Calculated properties

When an O atom (bonded to 2 In and 1 Ga; 3.45 Å from the defect) at interstitial H (charge -1; as H on metal; nearest metals Zn at 1.8 Å, In at 1.9 Å, Zn at 2.7 Å, Ga at 2.7 Å and In at 2.8 Å) in low-density amorphous InGaZnO4 (5.24 g/cm³) is calculated with r2SCAN meta-GGA (remark: such values missed their lab check; a learned potential made the glass; usually not the lowest form at this charge; includes a lasting rearrangement of the glass), the ¹⁷O quadrupole coupling C_Q (eQV_zz/h) is 5.48 MHz and the quadrupole asymmetry parameter η is 0.36.